First-principles data

AlN, O-S pair (O_N–S_N), charge +1, spin 1/2, about C1 symmetry, nucleus: Al with 4 N at 1.88 to 1.91 Å, 3.25 Å from the atom with the most spin | PBEsol on HSE06 geometries (remark: this charge is never the stable one; the isotropic part lacks core polarization) | isotropic ²⁷Al hyperfine coupling a 34.4 MHz | axial ²⁷Al hyperfine coupling b (A∥ = a + 2b) 1.37 MHz